1. monoclinic HfO2 (P21/c), vacancy of O, charge +1, spin 1/2, on the O site with 3 Hf at a mean 2.08 Å, about C1 symmetry, nucleus: Hf with 6 O at 2.03 to 2.22 Å, with the most spin: PBEsol on HSE06 geometries (remark: hardly checked against measurements for such a metal; the orbital term is left out, and may be large; the isotropic part lacks core polarization) ¹⁷⁷Hf Fermi contact hyperfine interaction 149 MHz, ¹⁷⁷Hf anisotropic hyperfine parameter b (A∥ = a + 2b) 12.5 MHz